With r2SCAN, we obtain for CrSi2 in P6222 (C40, tension ∥ [10-10], all other σ_ij = 0) an ε_trans (⊥ load, ⊥ [-12-10]) at ε_axial = +15% of -3.2 %, an ε_trans (⊥ load, ⊥ [-12-10]) at ε_axial = +16.2% of -3.5 % and an ε_trans (⊥ load, ⊥ [-12-10]) at ε_axial = +17.5% of -3.9 %. Calculations on Hf in P63/mmc (in tension along [10-10], other stresses relaxed) with r2SCAN yield a transverse strain along [-12-10] at 1% tensile strain of -0.3 %, a transverse strain along [-12-10] at 2.5% tensile strain of -0.7 % and a transverse strain along [-12-10] at 5% tensile strain of -1.3 %. With r2SCAN, we obtain for an ordered alloy with Y on 1 of 8 In sites in InP in F-43m (neutral In7YP8 cell of symmetry F-43m, in tension along [111], other stresses relaxed) an ε_trans (⊥ load, ⊥ [1-10]) at ε_axial = +15% of -2.8 %, an ε_trans (⊥ load, ⊥ [1-10]) at ε_axial = +15.8% of -2.8 %, an ε_trans (⊥ load, ⊥ [1-10]) at ε_axial = +16.2% of -2.8 %, an ε_trans (⊥ load, ⊥ [1-10]) at ε_axial = +16.9% of -2.8 % and an ε_trans (⊥ load, ⊥ [1-10]) at ε_axial = +17.5% of -2.8 %. Calculations on TaAl3 in I4/mmm (D0₂₂ structure, uniaxial compression along [001], other stresses relaxed) with r2SCAN yield a lateral strain ε_lat parallel to [100] at 0.8% axial shortening of 0.1 %, a lateral strain ε_lat parallel to [100] at 2% axial shortening of 0.3 %, a lateral strain ε_lat parallel to [100] at 4% axial shortening of 0.7 %, a lateral strain ε_lat parallel to [100] at 6% axial shortening of 1.2 %, a lateral strain ε_lat parallel to [100] at 8% axial shortening of 1.8 % and a lateral strain ε_lat parallel to [100] at 10% axial shortening of 2.5 %. Calculations on ZrB2 in P6/mmm (AlB2-type phase, stretched in the [2-1-10] direction under uniaxial stress conditions) with r2SCAN yield an ε_trans (⊥ load, ⊥ [0001]) at ε_axial = +1% of 0.0 %, an ε_trans (⊥ load, ⊥ [0001]) at ε_axial = +2.5% of -0.1 %, an ε_trans (⊥ load, ⊥ [0001]) at ε_axial = +5% of -0.2 %, an ε_trans (⊥ load, ⊥ [0001]) at ε_axial = +7.5% of -0.2 % and an ε_trans (⊥ load, ⊥ [0001]) at ε_axial = +10% of -0.2 %.